Simulation summary

Ca2AlSi2 (space group Immm, no. 71); r2SCAN meta-GGA; interband contribution to ε_2 at 0.5 eV: 18; interband contribution to ε_2 at 0.75 eV: 8.6; interband contribution to ε_2 at 1 eV: 12; interband contribution to ε_2 at 1.25 eV: 17; interband contribution to ε_2 at 1.5 eV: 27; interband contribution to ε_2 at 2 eV: 14
Y6Ag5Sb (space group Immm); r2SCAN meta-GGA; interband contribution to ε_2 at 0.5 eV: 73; interband contribution to ε_2 at 0.75 eV: 37; interband contribution to ε_2 at 1 eV: 26; interband contribution to ε_2 at 1.25 eV: 17; interband contribution to ε_2 at 1.5 eV: 16; interband contribution to ε_2 at 2 eV: 12
Ca2Pd6Ge (space group R-3m, no. 166); r2SCAN meta-GGA; interband contribution to ε_2 at 0.5 eV: 43; interband contribution to ε_2 at 0.75 eV: 31; interband contribution to ε_2 at 1 eV: 23; interband contribution to ε_2 at 1.25 eV: 22; interband contribution to ε_2 at 1.5 eV: 22; interband contribution to ε_2 at 2 eV: 19
CaLaCu2 (space group Amm2, no. 38); r2SCAN meta-GGA; interband contribution to ε_2 at 0.5 eV: 89; interband contribution to ε_2 at 0.75 eV: 63; interband contribution to ε_2 at 1 eV: 38; interband contribution to ε_2 at 1.25 eV: 22; interband contribution to ε_2 at 1.5 eV: 15; interband contribution to ε_2 at 2 eV: 9.0
Ni6Ga2H (space group Fm-3m, no. 225); r2SCAN meta-GGA; interband contribution to ε_2 at 0.5 eV: 26; interband contribution to ε_2 at 0.75 eV: 35; interband contribution to ε_2 at 1 eV: 70; interband contribution to ε_2 at 1.25 eV: 80; interband contribution to ε_2 at 1.5 eV: 49; interband contribution to ε_2 at 2 eV: 23
L12 Pt3Ag; r2SCAN meta-GGA; interband contribution to ε_2 at 0.5 eV: 99; interband contribution to ε_2 at 0.75 eV: 100; interband contribution to ε_2 at 1 eV: 45; interband contribution to ε_2 at 1.25 eV: 35; interband contribution to ε_2 at 1.5 eV: 25; interband contribution to ε_2 at 2 eV: 17
Nb5W2 (space group I4/mmm); r2SCAN meta-GGA; interband contribution to ε_2 at 0.5 eV: 67; interband contribution to ε_2 at 0.75 eV: 32; interband contribution to ε_2 at 1 eV: 22; interband contribution to ε_2 at 1.25 eV: 20; interband contribution to ε_2 at 1.5 eV: 21; interband contribution to ε_2 at 2 eV: 23
Sc4PTeSe2 (space group P2/m); r2SCAN meta-GGA; interband contribution to ε_2 at 0.5 eV: 34; interband contribution to ε_2 at 0.75 eV: 8.7; interband contribution to ε_2 at 1 eV: 5.9; interband contribution to ε_2 at 1.25 eV: 9.4; interband contribution to ε_2 at 1.5 eV: 13; interband contribution to ε_2 at 2 eV: 5.7
Sc11Rh4Al9 (space group Cmmm, no. 65); r2SCAN meta-GGA; interband contribution to ε_2 at 0.5 eV: 80; interband contribution to ε_2 at 0.75 eV: 46; interband contribution to ε_2 at 1 eV: 34; interband contribution to ε_2 at 1.25 eV: 27; interband contribution to ε_2 at 1.5 eV: 25; interband contribution to ε_2 at 2 eV: 19
LaYNi2Si4 (space group Amm2, no. 38); r2SCAN meta-GGA; interband contribution to ε_2 at 0.5 eV: 44; interband contribution to ε_2 at 0.75 eV: 22; interband contribution to ε_2 at 1 eV: 18; interband contribution to ε_2 at 1.25 eV: 19; interband contribution to ε_2 at 1.5 eV: 18; interband contribution to ε_2 at 2 eV: 17
Fe6CoRu (space group R-3m, no. 166); r2SCAN meta-GGA; interband contribution to ε_2 at 0.5 eV: 99; interband contribution to ε_2 at 0.75 eV: 71; interband contribution to ε_2 at 1 eV: 58; interband contribution to ε_2 at 1.25 eV: 45; interband contribution to ε_2 at 1.5 eV: 34; interband contribution to ε_2 at 2 eV: 23
Nb5Ag (space group Cmmm); r2SCAN meta-GGA; interband contribution to ε_2 at 3 eV: 18; interband contribution to ε_2 at 5 eV: 11
Nb5Pt3 (space group Cmmm, no. 65); r2SCAN meta-GGA; interband contribution to ε_2 at 3 eV: 18; interband contribution to ε_2 at 5 eV: 12
Ca2Sc3S6 (space group C2/m, no. 12); r2SCAN meta-GGA; interband contribution to ε_2 at 0.5 eV: 0.29; interband contribution to ε_2 at 0.75 eV: 0.07; interband contribution to ε_2 at 1 eV: 0.02; interband contribution to ε_2 at 1.25 eV: 0.08; interband contribution to ε_2 at 1.5 eV: 0.14; interband contribution to ε_2 at 2 eV: 0.23
Be (space group P63/mmc); r2SCAN meta-GGA; interband contribution to ε_2 at 0.5 eV: 19; interband contribution to ε_2 at 0.75 eV: 17; interband contribution to ε_2 at 1 eV: 16; interband contribution to ε_2 at 1.25 eV: 17; interband contribution to ε_2 at 1.5 eV: 18; interband contribution to ε_2 at 2 eV: 17
YMg2Sn3 (space group Cmmm, no. 65); r2SCAN meta-GGA; interband contribution to ε_2 at 3 eV: 15; interband contribution to ε_2 at 5 eV: 5.9
Sc3Pt3Zn (space group Cmcm, no. 63); r2SCAN meta-GGA; interband contribution to ε_2 at 3 eV: 10; interband contribution to ε_2 at 5 eV: 9.2
ScCu6Au6 (space group Immm, no. 71); r2SCAN meta-GGA; interband contribution to ε_2 at 0.5 eV: 163; interband contribution to ε_2 at 0.75 eV: 75; interband contribution to ε_2 at 1 eV: 39; interband contribution to ε_2 at 1.25 eV: 20; interband contribution to ε_2 at 1.5 eV: 14; interband contribution to ε_2 at 2 eV: 14
W3Cr (space group Fm-3m, no. 225); r2SCAN meta-GGA; interband contribution to ε_2 at 3 eV: 25; interband contribution to ε_2 at 5 eV: 21
Ag3Ga4 (space group C2/m, no. 12); r2SCAN meta-GGA; interband contribution to ε_2 at 3 eV: 10; interband contribution to ε_2 at 5 eV: 2.9
Ca3YB24 (space group Cmmm, no. 65); r2SCAN meta-GGA; interband contribution to ε_2 at 0.5 eV: 13; interband contribution to ε_2 at 0.75 eV: 3.1; interband contribution to ε_2 at 1 eV: 0.89; interband contribution to ε_2 at 1.25 eV: 0.39; interband contribution to ε_2 at 1.5 eV: 0.24; interband contribution to ε_2 at 2 eV: 0.35
Mg6Pd5Zn (space group Immm); r2SCAN meta-GGA; interband contribution to ε_2 at 0.5 eV: 130; interband contribution to ε_2 at 0.75 eV: 44; interband contribution to ε_2 at 1 eV: 17; interband contribution to ε_2 at 1.25 eV: 8.9; interband contribution to ε_2 at 1.5 eV: 5.5; interband contribution to ε_2 at 2 eV: 5.9
La6CoIr2Pd (space group R3); r2SCAN meta-GGA; interband contribution to ε_2 at 3 eV: 14; interband contribution to ε_2 at 5 eV: 6.9
La4IrPS2 (space group P2/m, no. 10); r²SCAN+rVV10; interband contribution to ε_2 at 3 eV: 10; interband contribution to ε_2 at 5 eV: 7.9